Calculations on C substituting for N (site 4 of 4) in ScInGa2N4 [Pm] (1 in 16) with PBEsol yield a substitutional energy of 3.67 eV.

With r²SCAN, we obtain for Pb_Ag in AgSrAs [P6₃/mmc] (1 in every 8 substituted) a substitutional energy of 1.64 eV.

Calculations on Sb_Bi in anti-ThCr2Si2-type BiLa₂O₂ (1 in every 5 substituted) with PBE+D3(BJ) (remark: doubtful: it includes the strain energy of another functional's geometry) yield a substitutional energy of -0.07 eV.

Calculations on Al_Sn in SnAu₅ [R32] (1 in every 4 substituted) with PET-OMAD-S (machine-learned potential) yield a substitutional energy of -0.71 eV.

With PBEsol, we obtain for K_Na in rocksalt NaF [Fm3̄m] (1 in every 16 substituted) a substitutional energy of 0.33 eV.

Calculations on Pb_Al in AlMoB [C2/c] (1 in every 10 substituted) with PET-MAD-S 1.6 (machine-learned potential) yield a substitutional energy of 3.19 eV.

Calculations on O_N (site 1 of 2) in hexagonal Cr₂N (1 in every 9 substituted) with LDA (remark: doubtful: it includes the strain energy of another functional's geometry) yield a substitutional energy of -0.01 eV.

With PBEsol, we obtain for Ni_Cu in Al₄CuTi [I4/mmm] (1 in every 4 substituted) a substitutional energy of -0.46 eV.

Calculations on Ga_Sn in SnGe₄C [P3m1] (1 in every 4 substituted) with PBE (remark: doubtful: it includes the strain energy of another functional's geometry) yield a substitutional energy of -0.69 eV.

With PBEsol, we obtain for Sb_Nb (site 1 of 2) in ordered Ta₀.₂₅Nb₀.₇₅Se₂ [P2/m] (1 in every 6 substituted) a substitutional energy of 2.08 eV.

With r²SCAN+rVV10, we obtain for Mg_Sc (site 2 of 2) in ordered ScAuSn₀.₅Ge₀.₅ [P4̄m2] (1 in every 8 substituted) (remark: doubtful: it includes the strain energy of another functional's geometry) a substitutional energy of 1.46 eV.

Calculations on I_Se in ordered MnS₀.₅Se₀.₅ [R3̄m] (1 in every 7 substituted) with SevenNet-l3i5 (machine-learned potential) yield a substitutional energy of 0.76 eV.